Simulation summary

Within MACE-MPA-0+D3(BJ) (machine-learned potential), tetragonal ordered Sr<sub>0.25</sub>Ca<sub>0.75</sub>ZrO<sub>3</sub> [P-42m, no. 111] (remark: doubtful: the cell and its end members may not have kept one structure) is found to have a mixing energy relative to SrZrO<sub>3</sub> and CaZrO<sub>3</sub> in the I4/mcm structure of 1.109 meV per atom.

Within HSE06, tetragonal ordered Sr<sub>0.75</sub>Ca<sub>0.25</sub>ZrO<sub>3</sub> [P-42m, no. 111] (remark: doubtful: the cell and its end members may not have kept one structure) is found to have a mixing energy relative to SrZrO<sub>3</sub> and CaZrO<sub>3</sub> in the I4/mcm structure of 2.812 meV per atom.

Within TPSS, tetragonal ordered Sr<sub>0.5</sub>Ca<sub>0.5</sub>ZrO<sub>3</sub> [I-42m, no. 121] (remark: doubtful: it includes the strain energy of another functional's geometry) is found to have a mixing energy relative to SrZrO<sub>3</sub> and CaZrO<sub>3</sub> in the I4/mcm structure of -0.611 meV per atom.